compound; symmetry; case; method; remark; result
pristine copper (111) substrate; -; "C atom (bonded to 3 H and N; one of 2 alike) of intact adsorbed (3-dimethylaminopropyl)dimethylindium, coverage 1.14 per nm²"; r2SCAN on r2SCAN+rVV10 geometries; "partly dissociated, with a bond stretched by over 18%; at best metastable, as a reacted form is lower"; "Bader charge of C (ground state) 0.31 e; Bader charge of C (with the core hole, counting its charge) -0.82 e; adsorbate's gain of Bader electrons with the core hole (which overstates the charge transfer) 0.47; range of the initial-state C 1s shifts over the like atoms (highest less lowest) 0.10 eV"
α-cristobalite SiO2(101) surface with 4.9 single silanol groups per nm²; -; "C atom (in C2H6GaO3; bonded to 3 H and O) of the adsorbed product of the step O-GaMe2* + O3 → O-GaMe(OOOMe)* (earlier: GaMe3 binds at O-H and loses Me as CH4), coverage 0.61 per nm²"; r2SCAN on r2SCAN+rVV10 geometries; the product may have lower forms; "Bader charge of C (ground state) 0.44 e; Bader charge of C (with the core hole, counting its charge) -0.61 e; adsorbate's gain of Bader electrons with the core hole (which overstates the charge transfer) 0.07"
bare β-Si3N4(0001); -; "C atom (bonded to 3 H and N; C-N 1.50 Å) of intact adsorbed Ta(NMe2)5, coverage 0.67 per nm²"; r2SCAN on r2SCAN+rVV10 geometries; "the surface is metastable, as it has a lower form; at best metastable, as a reacted form is lower"; "Bader charge of C (ground state) 0.26 e; Bader charge of C (with the core hole, counting its charge) -0.82 e; adsorbate's gain of Bader electrons with the core hole (which overstates the charge transfer) 0.15"
0.5 ML O(3-fold hollow)/Mo(110)-(2×1); -; "C atom (in C4H10O3P; bonded to 3 H and C) of reacted BuPO3H2 (split into C4H10O3P (on Mo) and H (on O)), coverage 0.55 per nm²"; r2SCAN on r2SCAN+rVV10 geometries; "other products may be lower; the hole is probably overscreened in this small cell"; "Bader charge of C (with the core hole, counting its charge) -1.10 e; adsorbate's gain of Bader electrons with the core hole (which overstates the charge transfer) 0.16"
bare Ru(0001); -; "C atom (bonded to 2 H and 2 C; one of 2 alike) of intact adsorbed BuPO3H2, coverage 0.63 per nm²"; r2SCAN on r2SCAN+rVV10 geometries; -; "Bader charge of C (ground state) 0.06 e; Bader charge of C (with the core hole, counting its charge) -1.06 e; adsorbate's gain of Bader electrons with the core hole (which overstates the charge transfer) 0.32; range of the initial-state C 1s shifts over the like atoms (highest less lowest) 0.34 eV"
pristine tungsten (110) substrate; -; "C atom (bonded to 3 H and C; one of 3 alike) of intact adsorbed NEt3, coverage 0.88 per nm²"; r2SCAN on r2SCAN+rVV10 geometries; -; "Bader charge of C (ground state) -0.03 e; range of the initial-state C 1s shifts over the like atoms (highest less lowest) 0.11 eV"
monoclinic HfO2; P21/c, No. 14; complex formed by carbon replacing oxygen and tantalum replacing hafnium, charge -1, on the O site with 4 Hf at 2.14 to 2.25 Å, atom: C with 1 Ta at 1.96 Å and 3 Hf at 2.17 to 2.22 Å, part of the defect; r²SCAN; -; Bader charge of C (ground state) -1.72 e
2×1-reconstructed Si(100) slab with both atoms of every dimer singly F-terminated; -; "C atom (in C4F5; bonded to 2 F and C; C-F 1.30 to 1.31 Å, C-C 1.34 Å) of reacted hexafluorobutadiene (split into C4F5 (on Si) and F (on Si)), coverage 0.85 per nm²"; r2SCAN on r2SCAN+rVV10 geometries; "other products may be lower; less sure, as electrons probably drifted into a level that the hole pulls down"; "Bader charge of C (with the core hole, counting its charge) 0.29 e; adsorbate's gain of Bader electrons with the core hole (which overstates the charge transfer) 0.25"